DFT results

| compound | symmetry | functional | volume [Å³ per atom] |
|---|---|---|---|
| tetragonal MgCa$_{2}$NAs | P4/mmm | SCAN | 19 |